DFT results

With rev-vdW-DF2, we obtain for β-tin Si (I41/amd) a lowest ω_opt(Γ) (< 0 if imaginary) of 142.6 cm-1.

Calculations on tetragonal PtAu (P4/mmm) with EAM (force field) yield a ΔE vs. R-3m order of -45.83 meV atom⁻¹.

Calculations on a two-dimensional crystal of ordered GaSbS₁.₅TeSe₀.₅ with GLLB-SC yield a calculated band-gap energy of 1.2 eV.

With DFT (PBE), we obtain for hexagonal CoCu (P-6m2) a volume per atom of 11 A^3/atom.

Calculations on orthorhombic ordered WSe₁.₅Te₀.₅ (Imm2) (-0.5% biaxial strain in the (010) plane) with PBE+D3(BJ) yield a calculated band-gap energy of 0.8 eV.

With DFT (PBE), we obtain for InGaAsP (P1) a ΔE_f of -0.3 eV atom⁻¹.

With DFT (PBE), we obtain for cubic Si₇C (P-43m) (on the lattice of Ge7C) a N(E) within ~0.2 eV of E_F of 0.055 states/eV per atom.

With DFT (PBE), we obtain for orthorhombic LuTaO₄ (Cmmm) a directionally averaged hole effective mass (harmonic mean) of 3.287 m0, a Hill-averaged shear modulus G_H of 88.01 GPa and an aggregate Young's modulus Y (VRH) of 227.5 GPa.

With DFT (PBE), we obtain for a two-dimensional crystal of MoS₂ (-0.8% biaxial strain in its plane) a calculated minimum direct energy gap of 1.794 eV.

With MACE-MPA-0 (machine-learned potential), we obtain for LaNi2Sn2 (I4/mmm) a volume per atom of 21 A^3/atom.

Calculations on TaNb2N3 (C2/m) with r2SCAN+rVV10 (remark: doubtful: it includes the strain energy of another functional's geometry) yield a ΔE_f of -1.4 eV atom⁻¹.

With DFT-LDA, we obtain for orthorhombic BSb₃As₄ (Amm2) (remark: doubtful: it includes the strain energy of another functional's geometry) a ΔE_f of 0.3 eV atom⁻¹.

With DFT (PBE), we obtain for tetragonal Zr₂HfCN₂ (I4/mmm) a volume per atom of 12 A^3/atom.

Calculations on orthorhombic Al₂AsPO₈ (P222) (-2.4% biaxial strain in the (100) plane) with optB88-vdW yield an effective mass of electrons of 0.76 m0.

With DFT (PBE), we obtain for trigonal CoNiCu (P3m1) a magnetic moment per atom of 0.7 μ_B/atom.

Calculations on Co3Ag3Sn2 (Pmm2) (-1% biaxial strain in the (100) plane) with DFT (PBE) yield a volume per atom of 16 A^3/atom.

With MACE-MPA-0+D3(BJ) (machine-learned potential), we obtain for rhombohedral ordered In₀.₆Ga₀.₂Al₀.₂Sb (R3m) (remark: without LO-TO splitting) a highest-frequency Γ mode without LO–TO splitting of 300 cm-1.

Calculations on SnGeSeTe (Pmc21) (-2% biaxial strain in the (100) plane) with rev-vdW-DF2 yield a volume per atom of 27 A^3/atom.

With DFT (PBEsol), we obtain for orthorhombic YCuOS (Pmm2) (+2.4% biaxial strain in the (001) plane) a lowest ω_opt(Γ) (< 0 if imaginary) of 89.06 cm-1.

With MACE-MPA-0 (machine-learned potential), we obtain for VAs2 (P6222) a ΔE_f of -0.1 eV atom⁻¹.

With PET-OMAD-S (machine-learned potential), we obtain for Zn5SSe3Te (Imm2) (+1.6% biaxial strain in the (001) plane, other dimensions held) a strain-induced change in total energy of 4.721 meV atom⁻¹ and a mean in-plane stress (negative in compression) of 1.998 GPa.

Calculations on GeSi2 (I-4m2) (+1% biaxial strain in the (001) plane) with Tersoff (force field) yield a volume per atom of 21 A^3/atom.

Calculations on tetragonal SnPbSi₂Ge₄ (I-4) (-2% biaxial strain in the (001) plane) with DFT-LDA yield a calculated minimum direct energy gap of 0.487 eV.

With DFT (PBE), we obtain for In3Ga2P4As (R3m) (-0.75% uniaxial strain along [0001]) an effective mass of electrons of 0.04 m0.